Calculated properties

* YAl$_3$N$_4$ [Cm, monoclinic], substitutional platinum impurity at the aluminum site, ordered alloy, Wyckoff position 2a, coordinated by 4 N at an average distance of 1.95 Å: DD-RSH-CAM (remark: spin-orbit coupling matters here, and is left out; less sure for a partly filled d or f shell) (+3/+2) CTL above the VBM 0.80 eV, (+3/+2) CTL below the CBM 3.45 eV, (+2/0) CTL above the VBM 1.45 eV, (+2/0) CTL below the CBM 2.81 eV, (0/-1) CTL above the VBM 2.24 eV, (0/-1) CTL below the CBM 2.02 eV
* initial complex formed between TaH$_3$F$_2$ and H$_2$ in the gas phase before protolytic cleavage to TaH$_4$F and HF, singlet state: ωB97X-D3(BJ) r(Ta–F) of the scissile bond 1.86 Å, Mayer bond order of the Ta–F bond broken in the reaction 1.06, interatomic distance for the H–H bond that undergoes cleavage 0.77 Å, Mayer index for the H–H bond that undergoes scission 0.88, Ta-H bond distance (bond that forms during the reaction) 2.43 Å, Mayer bond index of the Ta-H bond that the reaction creates 0.10
* amorphous InGaZnO_x (In/Ga/Zn molar ratio 3/2/1), O atom (bonded to 2 In and 1 Ga; 3.01 Å from the defect) at an O vacancy (charge 0; the missing O was bonded to 2 In, 1 Ga and 1 Zn; nearest metals Zn at 1.5 Å, Ga at 1.7 Å, In at 2.2 Å, In at 2.7 Å and In at 3.2 Å): LAK on r²SCAN geometries (remark: such values missed their lab check; a learned potential made the glass) nuclear quadrupole coupling constant C_Q of ¹⁷O 2.84 MHz
* adsorbed BH$_2$ on Pt(111): rev-vdW-DF2 (remark: this method missed its lab check; some starts fell apart, so it may be short-lived) energy of formation from BH$_3$(g) and H$_2$(g) -2.07 eV
* HCl-modified a-HfO$_2$ (0.8 HCl per nm² added to the bare surface), recoil ejection of Cl from the surface, 6.135 eV Cl recoil perpendicular to and away from the surface, outermost site, 1 Cl–Hf surface bond, cell area 1.19 nm², 0 K, one run: r²SCAN molecular dynamics (remark: a learned potential made the glass) increase in potential energy at t = 10.3 fs 0.90 eV, increase in potential energy at t = 19.3 fs 1.82 eV, increase in potential energy at t = 29.8 fs 2.62 eV, increase in potential energy at t = 41.8 fs 3.24 eV, increase in potential energy at t = 55.3 fs 3.70 eV, increase in potential energy at t = 70.3 fs 4.01 eV
* amorphous In-Ga oxide (In:Ga = 2:1), O atom (bonded to 3 In and 1 Ga; 2.79 Å from the defect) at an O vacancy (charge +2; the missing O was bonded to 4 In; nearest metals In at 2.3 Å, In at 2.3 Å, In at 2.5 Å, In at 2.7 Å and Ga at 3.8 Å): HSE06 on r²SCAN geometries (remark: such values missed their lab check; a learned potential made the glass) nuclear quadrupole coupling constant C_Q of ¹⁷O -3.36 MHz
* normal spinel magnesium aluminium oxide, substitutional erbium impurity at the magnesium site: r²SCAN with HSE06 band edges + a polaron self-interaction correction (remark: such peaks were too low in GaN; this method missed its lab check on levels) emission peak energy for radiative hole capture in charge state 0 5.51 eV
* GaAlAs2 (P-4m2) with Cd on 6.25% of the Ga sites (6.8×10²⁰ cm⁻³), ordered alloy, periodic array of neutral dopants, at the undoped r2SCAN lattice, no spin-orbit coupling: DFT-r2SCAN (remark: not checked against measurements) doping-induced shift of the lowest sublevel of the split valence band edge -0.557 eV, spectral weight of the lowest VBM-derived level 7 %, doping-induced shift of the second-lowest sublevel of the split valence band edge 0.107 eV, spectral weight (SW) of the second lowest of the levels split from the top of the valence band 92 %
* amorphous InGaZnO_x (In/Ga/Zn molar ratio 3/1/1), hydroxyl's O at interstitial H (charge +1): LAK with a full core hole on r²SCAN geometries (remark: such values missed their lab check; a learned potential made the glass; some sites aren't minima in HSE06; some sites include a lasting rearrangement of the glass) O K-edge NEXAFS centroid position (528 to 548 eV, broadened by 1 eV, energy axis calibrated on the experimental ZnO peak, mean of 32 absorbing sites) 539.32 eV, min E$_{centroid}$ across 32 sites for O K-edge XAS (528–548 eV, 1 eV broadening, calibrated on the measured ZnO peak) 538.70 eV, highest O K-edge XAS centroid among 32 sites (528–548 eV window, 1 eV broadening, aligned to the experimental peak of ZnO) 539.98 eV, 1σ(E$_{centroid}$) for O K-edge XAS over 32 sites 0.28 eV, mean O K-edge absorption centroid energy of the 5 O atoms bonded to 2 In and 1 Zn (window 528–548 eV, broadening 1 eV, energy scale calibrated to the measured peak of ZnO) 539.36 eV, spectral center of mass of the oxygen K-edge XAS within 528–548 eV, after 1 eV broadening and alignment to the measured ZnO peak, mean over the 13 oxygen sites 3-fold coordinated by indium 539.25 eV
* monoclinic (P21/c) Hf0.25Zr0.75O2 with Ga on 12.5% of the cation sites and compensating vacancies on 3.12% of the O sites, stress-free, one quasi-random Zr21Hf7Ga4O62 cell: r²SCAN+rVV10 (remark: not checked against measurements) isotropic aggregate bulk modulus, (K$_V$ + K$_R$)/2 200 GPa, VRH shear modulus 87 GPa
* Ni(CH$_2$CHCH$_2$)$_2$* → Ni(CH$_2$CHCH$_2$)(CH$_2$CCH$_2$)* + H* step on NiSi$_2$(111) with Si termination and 7.8 H per nm² preadsorbed, in-plane cell area 1.15 nm²: optB88-vdW//rev-vdW-DF2 (remark: the same calculation in rev-vdW-DF2 missed its lab check on clean surfaces' barriers; the layer rearranges into a higher form than its reference, and a lower one may exist; the barrier may be too low, as DFT didn't follow the whole path) forward activation barrier from the adsorbed reactant 1.49 eV, transition-state energy relative to the gas-phase reactant -0.04 eV, change in apparent activation energy relative to the clean surface, both measured from the gas phase 1.49 eV
* diamond-cubic germanium [Fd-3m, cubic], substitutional silver atom, at the measured lattice, charge -2, spin 1/2, about Cs symmetry, nucleus: Ge with 4 Ge at 2.45 to 2.46 Å, 6.09 Å from the atom with the most spin, mean of 2 alike: PBEsol on HSE06 geometries (remark: probably depends on the cell's size; sensitive to the k-mesh) integrated spin magnetization in the atom's Voronoi volume 0.031 electrons
* near-interface O vacancy in SiO$_2$/4H-SiC(11-20), 1.2 Å into the amorphous SiO2 from interface 1, total charge 0, reaction: Si-Si + H2 → Si-H + H-Si: r²SCAN + harmonic transition-state theory (remark: one path at one site in one model; only H's modes are counted; no tunnelling; not checked against measurements) deuterium kinetic isotope effect (k$_H$/k$_D$) on the forward rate constant at 125 °C 1.8, deuterium kinetic isotope effect (k$_H$/k$_D$) on the forward rate constant at 400 °C 1.9, deuterium kinetic isotope effect (k$_H$/k$_D$) for the backward reaction at 125 °C 2.8, deuterium kinetic isotope effect (k$_H$/k$_D$) for the backward reaction at 400 °C 2.0
* SiH$_2$Cl$_2$ adsorbate on a fluorinated wz-ZnO(0001) slab with 5.6 bridging F per nm², coverage 0.92 per nm², reacted: split into SiH2FCl (with F from the surface, unbound) and Cl (on Zn), 1 Si-Cl bond opened: rev-vdW-DF2//r²SCAN+rVV10 (remark: not checked against measurements; the slab has an unscreened polarization field; other products may be lower) reactive adsorption energy relative to the gas-phase molecule (negative = exothermic) -1.64 eV
* clean GaAs(111)A-2×2, neutral Sb atom on As's site, 1.66 nm² cell: r²SCAN+rVV10 mean length of the Sb atom's bonds to the host (in the second atomic layer (a fourfold site)) 2.65 Å, mean length of the Sb atom's bonds to the host (in the second atomic layer (a threefold site)) 2.62 Å, ⟨d(Sb–host)⟩, layer 4 2.61 Å, average bond length between a Sb atom in the sixth atomic layer and its host neighbors 2.58 Å
* amorphous Ga$_2$O$_3$ (a-Ga$_2$O$_3$), Ga atom (bonded to 5 O at 1.86 to 2.08 Å), no defects, quench #7: HSE06 on r²SCAN geometries (remark: such values missed their lab check; a learned potential made the glass) ⁷¹Ga C_Q -21.0 MHz
* Cr at the coincidence interface of Ru(0001) with O-terminated α-quartz SiO2(0001), one solute atom per 0.82 nm², matched at 13:4 surface cells, rotated by 13.9°, SiO2 strained by -0.9% and -0.9%: DFT-PBEsol (remark: the same calculation in r2SCAN missed its lab check; an idealized interface, with no sites tried inside the SiO2; the fracture surfaces are metastable; the bare oxygen-rich face may have a lower form) Rice-Wang change in cleavage work per impurity atom (negative when embrittling), impurity left on the Ru side of the cleaved interface 0.56 eV
* the reaction MoO2F2* → MoOF2* + O* on Mo(110) precovered with 14.3 Al per nm², 1.12 nm² cell: harmonic transition-state theory on RPBE//rev-vdW-DF2 (remark: an adsorbed state may be short-lived; it may split as it lands; may be too fast, as any rise to the separated fragments isn't counted) 200 °C forward rate constant, log10(k/s⁻¹) 9.0, 300 °C forward rate constant, log10(k/s⁻¹) 9.6, 400 °C forward rate constant, log10(k/s⁻¹) 10.1
* reaction 2 Ni(dmap)2(g) + SiH3CH3(g) → Ni2Si(s) + 2 Hdmap(g) + 2 CH3N(CH3)CH2C(CH3)O(g) + 3/2 H2(g) + CH3(g), Hdmap: 1-dimethylamino-2-propanol, dmap: 1-dimethylamino-2-propoxide: r²SCAN+rVV10//rev-vdW-DF2 (remark: this method missed its lab check, putting depositions too far uphill) reaction energy (electronic) 1.03 eV, Gibbs free energy of reaction at 200 °C and 1 bar partial pressure of each gas -2.51 eV, Gibbs free energy of reaction at 300 °C and 1 bar partial pressure of each gas -3.18 eV, Gibbs free energy of reaction at 400 °C and 1 bar partial pressure of each gas -3.85 eV
* O-covered (23.0 per nm²) rearranged C54-TiSi$_2$(001), starting from the bare surface, removal of one surface atom as Ti(g), surface area of 1.57 nm² per cell: r²SCAN+rVV10 (remark: not checked against measurements; a rebuilt layer, which a real surface needn't reach; an upper bound) minimum removal energy over the sites sampled, any ligands coming from the surface 7.77 eV
* HfSiO4 [I41/amd], La on Hf's site next to La on Hf's site, charge -1, spin 1/2, about C2h symmetry, nucleus: O with 1 Si at 1.62 Å and 2 Hf at 2.06 to 2.33 Å, 6.27 Å from the atom with the most spin, mean of 2 alike: DFT-HSE06 ¹⁷O HFC principal value A$_{ii}$ (lowest in magnitude) 0.48 MHz, principal component of A(¹⁷O) with the second-largest magnitude 0.57 MHz, largest-magnitude principal value of the ¹⁷O hyperfine tensor -9.47 MHz, core contribution to the ¹⁷O Fermi contact term 2.79 MHz
* In3AlAs4 [P-43m], interstitial Ar, an ordered alloy: r²SCAN+rVV10 with HSE06 band edges (remark: the carriers may be the host's own; a charge may not be stable; a lower state may be missing) highest stable charge state 2 e, lowest stable charge state 0.00 e
* Si$_3$Ge in the P-4m2 structure with 12.5% Tl occupancy of the Ge sublattice (1.5×10²¹ cm⁻³), ordered alloy, periodically repeated neutral dopants, lattice constants fixed at the undoped r2SCAN values, no SOC: LAK on r²SCAN geometries (remark: not checked against measurements) number of free holes per dopant atom 1
* Ta$_4$N$_3$ [I4/mmm, tetragonal], copper at an interstitial site, vacancy-ordered rock-salt structure: PBEsol on r²SCAN geometries (remark: not checked against measurements) Cu defect formation energy (reference: elemental bulk Cu) 3.19 eV
* bare GaAs(110), surface Ga atom (bonded to 3 As, and to O of the adsorbate; 0.5 Å below the adsorbate-free surface's top heavy atom; one of 2 alike) beside intact adsorbed Si(OEt)4, coverage 0.74 per nm²: r²SCAN+rVV10 d$_{min}$(Ga–As) 2.41 Å, d$_{max}$(Ga–As) 2.46 Å, Ga–O bond length to the adsorbate 2.18 Å
* aq. ClO⁻ oxidation of SiH(OH)$_2$-GeH$_3$ (Si-Ge bond, cluster model for SiGe), 3 additional explicit water molecules, 1 M etchant, stepwise oxidation: r²SCAN-D4/SMD//B3LYP-D4 (remark: this method missed its lab check) free energy of the pre-reaction complex with respect to the isolated reactants at 25 °C 4.3 kJ/mol, free energy of the Si–O bond-forming transition state TS1 relative to the isolated reactants at 25 °C 29.7 kJ/mol, ΔG(separated reactants → intermediate adduct) at 25 °C 15.1 kJ/mol, relative Gibbs free energy of transition state 2 vs. separated reactants, Ge–O bond forming, Si–Ge and O–Cl bonds breaking, at 25 °C 9.6 kJ/mol, G$_{rel}$ of the product complex (25 °C, reference: infinitely separated reactants) -439.4 kJ/mol
* hydrogen-terminated silicon (110) with one Si-H bond per top-layer atom, etch step (*Si)(*SiH)2SiH + Br(g) → (*Si)(*SiH)2Si• + HBr(g) (Br• taking H), simulation cell of 1.25 nm²: HSE06-D3(BJ)//r²SCAN+rVV10 with a CCSD(T) cluster correction (remark: not checked against measurements; without the halogen atom's spin-orbit coupling) E$_{rxn}$ (non-interacting products minus non-interacting reactants) -0.39 eV, energy change on forming the adsorbed products from the separated reactants -0.52 eV
* bilayer of HfSSe (Se-Hf-S from the bottom) on HfSSe (S-Hf-Se from the bottom) with its upper layer shifted 5/12 of the cell's long diagonal from AbC CaB stacking, upper-case anion and lower-case cation sites, lettered from below, AbC AbC located at 1/3: r²SCAN+rVV10 (remark: not checked against measurements) bilayer energy minus that of the AbC AbC stacking sequence 11.79 meV per unit cell, vertical distance between the nearest atomic planes of adjacent layers 3.202 Å
* Ti$_2$AlN [P6$_3$/mmc, hexagonal], C bound to the Al vacancy, C coordinated by 3 Ti and 2 Al: DFT-r2SCAN smallest ħω of the three localized C modes in a rigid host lattice 29 meV, second-lowest of the three local vibrational mode energies of C (host atoms fixed) 55 meV, highest C vibrational frequency ħω in the rigid-lattice approximation 61 meV
* intermediate of the gas-phase protolysis Pt(MeCp)(CH3)2Cl + HCl → Pt(MeCp)(CH3)Cl2 + CH4, multiplicity = 1, with the newly formed H-C bond, the pre-existing Pt-C bond and no other reacting bond: PBE0-D3(BJ)//ωB97X-D3(BJ) (remark: not checked against measurements) ΔH(298 K) relative to separated reactants 118.1 kJ/mol
* amorphous Ga-Zn oxide (Ga:Zn = 2:1), O atom (bonded to 3 Ga; 3.69 Å from the defect) at interstitial H (charge +1; as a hydroxyl; nearest metals Zn at 2.3 Å, Ga at 2.4 Å, Zn at 2.8 Å, Ga at 3.0 Å and Ga at 3.1 Å): HSE06 on r²SCAN geometries (remark: such values missed their lab check; a learned potential made the glass) nuclear quadrupole coupling constant C_Q of ¹⁷O 6.14 MHz
* In-Zn-O in the amorphous phase (In:Zn at. ratio 5:1), O atom (bonded to 3 In and 1 Zn; 3.05 Å from the defect) at interstitial H (charge -1; as H on metal; nearest metals In at 1.7 Å, In at 1.8 Å, In at 2.7 Å, Zn at 3.4 Å and Zn at 3.6 Å): HSE06 on r²SCAN geometries (remark: such values missed their lab check; a learned potential made the glass; usually not the lowest form at this charge) nuclear quadrupole coupling constant C_Q of ¹⁷O 1.93 MHz